DFT results

amorphous InGaZnO4 cooled from the melt at 270 K/ps, Ga atom (with a share of the trapped electrons; neighbours O at 1.82, 1.90 and 1.93 Å; nearest metal In at 2.72 Å; 1.63 Å from the defect) at an O vacancy (charge 0; the missing O was bonded to 2 In and 1 Ga; nearest metals Ga at 1.6 Å, In at 1.7 Å, In at 2.5 Å, In at 3.5 Å and In at 3.5 Å) by r2SCAN meta-GGA (remark: such values missed their lab check; a learned potential made the glass) → NQCC C_Q for Ga-71 21.4 MHz, EFG tensor asymmetry 0.71